Task: estimate the r²SCAN+rVV10//rev-vdW-DF2 result for the reaction OH* → H* + O* on Si-terminated tetragonal WSi2(112) precovered with 14.5 O per nm² (1.24 nm² cell) (remark: the same calculation in rev-vdW-DF2 missed its lab check on clean surfaces' barriers; the surface itself rearranges; the layer rearranges into a lower form than its reference; the layer rearranges into a higher form than its reference, and a lower one may exist; the layer has a lower arrangement that the search missed; may include a further rebuilding of the surface).
Answer: Ea,rev (from separately adsorbed products) 2.27 eV

Q: What does RPBE//rev-vdW-DF2 give for the splitting of surface-bound CH4 into surface-bound CH3 and H on the Al/Co-terminated (110) face of CoAl already carrying 6.6 Al(CH3) adsorbates per square nanometer (A = 0.91 nm²) (remark: the layer rearranges into a higher form than its reference, and a lower one may exist; the barrier may be too high, as the path starts above the reactants' lowest state)?
A: The Ea,rev (from separately adsorbed products) is 0.53 eV.

Task: estimate the optB88-vdW//rev-vdW-DF2 result for Cl elimination from adsorbed SiCl4 to adsorbed SiCl3 on Si-terminated PtSi(011) (lattice axes b < a < c) carrying 10.1 Pt/nm² (A = 1.58 nm²) (remark: the same calculation in rev-vdW-DF2 missed its lab check on clean surfaces' barriers; the surface itself rearranges; an adsorbed state may be short-lived).
Answer: Ea,rev (from separately adsorbed products) 1.98 eV

Q: What does r²SCAN+rVV10//rev-vdW-DF2 give for the reaction NiCl2* → NiCl* + Cl* on Ni/Si-terminated NiSi(111) precovered with 2.6 Si per nm² (1.16 nm² cell) (remark: the same calculation in rev-vdW-DF2 missed its lab check on clean surfaces' barriers)?
A: The Ea,rev (from separately adsorbed products) is 0.86 eV, the TS energy vs. gas-phase reactant is -3.19 eV and the TS energy shift, covered minus clean surface, gas-referenced is 0.61 eV.

Q: What does r²SCAN+rVV10//rev-vdW-DF2 give for the dissociation of adsorbed AlH(CH3)2 into adsorbed Al(CH3)2 and H on Al/Ir-terminated IrAl(110) at a preadsorbed Ir coverage of 15.6 nm⁻² (A = 1.02 nm²) (remark: the same calculation in rev-vdW-DF2 missed its lab check on clean surfaces' barriers; an adsorbed state may be short-lived)?
A: The Ea,rev (from separately adsorbed products) is 0.62 eV.

Task: estimate the RPBE//rev-vdW-DF2 result for the surface reaction SiH3Cl_ad → SiH2Cl_ad + H_ad on Si-terminated NbSi2(10-12) in the presence of 6.5 coadsorbed Br per nm² (A = 1.53 nm²) (remark: the surface itself rearranges; the layer rearranges into a higher form than its reference, and a lower one may exist; getting through the layer probably has a higher barrier).
Answer: Ea,rev (from separately adsorbed products) 0.71 eV and TS energy vs. gas-phase reactant 1.59 eV

Q: What does r²SCAN+rVV10//rev-vdW-DF2 give for the elementary step HI* → H* + I* on the Si-terminated NiSi2(111) surface bearing 6.9 pre-adsorbed I per nm² (A = 1.15 nm²) (remark: the same calculation in rev-vdW-DF2 missed its lab check on clean surfaces' barriers)?
A: The Ea,rev (from separately adsorbed products) is 1.59 eV.

Task: estimate the r²SCAN+rVV10//rev-vdW-DF2 result for *CH3CH2I → *CH2CH2I + *H on Mo(110) predosed with iodine to 5.3 atoms nm⁻² (A = 1.12 nm²) (remark: the same calculation in rev-vdW-DF2 missed its lab check on clean surfaces' barriers; the layer rearranges into a higher form than its reference, and a lower one may exist; the barrier may be too high, as the path starts above the reactants' lowest state; the saddle is mainly another motion than the bond's breaking; further bonds break past the saddle).
Answer: Ea,rev (from separately adsorbed products) 0.29 eV

Task: estimate the RPBE//rev-vdW-DF2 result for the splitting of surface-bound SiHCl3 into adsorbed SiHCl2 and one chlorine adatom on the silicon-terminated (112) face of tetragonal MoSi2 precovered with 14.5 fluorine atoms per square nanometer (A = 1.24 nm²) (remark: the surface itself rearranges; the layer rearranges into a higher form than its reference, and a lower one may exist; an adsorbed state may be short-lived; the layer has a lower arrangement that the search missed; may include a further rebuilding of the surface).
Answer: Ea,rev (from separately adsorbed products) 2.58 eV

Task: estimate the rev-vdW-DF2 result for the surface reaction SiHCl3_ad → SiHCl2_ad + Cl_ad on Si-terminated Mo3Si(110) in the presence of 7.4 coadsorbed Br per nm² (A = 1.35 nm²) (remark: this method missed its lab check on clean surfaces' barriers; an adsorbed state may be short-lived; the barrier may be too high, as the path starts above the reactants' lowest state; the layer rearranges into a higher form than its reference, and a lower one may exist; a lower path may have been missed).
Answer: Ea,rev (from separately adsorbed products) 0.52 eV

Task: estimate the r²SCAN+rVV10//rev-vdW-DF2 result for SiH2I2(ads) → SiH2I(ads) + I(ads) on Si-terminated C54-TiSi2(111), I-precovered at 5.9 nm⁻² (A = 1.36 nm²) (remark: the same calculation in rev-vdW-DF2 missed its lab check on clean surfaces' barriers; the surface itself rearranges; the layer has a lower arrangement that the search missed).
Answer: Ea,rev (from separately adsorbed products) 1.35 eV

Q: What does RPBE//rev-vdW-DF2 give for the reaction Si3H8* → SiH3SiH2SiH2* + H* on Co/Si-terminated CoSi(100) precovered with 4.3 PF3 per nm² (1.17 nm² cell) (remark: an adsorbed state may be short-lived)?
A: The Ea,rev (from separately adsorbed products) is 0.08 eV.

Q: What does RPBE//rev-vdW-DF2 give for the reaction SiH2Cl2* → SiH2Cl* + Cl* on Si-terminated IrSi(011) (axes b < a < c) precovered with 4.4 PF3 per nm² (A = 1.57 nm²)?
A: The Ea,rev (from separately adsorbed products) is 1.27 eV and the TS energy vs. gas-phase reactant is 2.17 eV.

Task: estimate the rev-vdW-DF2 result for the SiH2Cl2* → SiH2Cl* + Cl* step on a RhSi(011) surface (MnP type, b < a < c) terminated by Si and precovered with 12.6 Si atoms per nm² (A = 1.58 nm²) (remark: this method missed its lab check on clean surfaces' barriers; the surface itself rearranges; the search may have missed a lower arrangement of the layer).
Answer: Ea,rev (from separately adsorbed products) 1.32 eV

Q: What does r²SCAN+rVV10//rev-vdW-DF2 give for surface Al(CH3)3 splitting into Al(CH3)2 and CH3, all adsorbed, on Al/Rh-terminated RhAl(110) precovered with 7.9 CH3 per nm² (A = 1.01 nm²) (remark: the same calculation in rev-vdW-DF2 missed its lab check on clean surfaces' barriers; the barrier may be too high, as the path starts above the reactants' lowest state)?
A: The Ea,rev (from separately adsorbed products) is 0.56 eV and the TS energy vs. gas-phase reactant is 0.46 eV.

Q: What does optB88-vdW//rev-vdW-DF2 give for the surface reaction H2(ad) → 2 H(ad) on Rh(111) with coadsorbed CHC (4.0 nm⁻²) (A = 1.01 nm²) (remark: the same calculation in rev-vdW-DF2 missed its lab check on clean surfaces' barriers; the surface itself rearranges)?
A: The Ea,rev (from separately adsorbed products) is 0.76 eV, the TS energy vs. gas-phase reactant is -0.23 eV and the TS energy shift, covered minus clean surface, gas-referenced is 0.12 eV.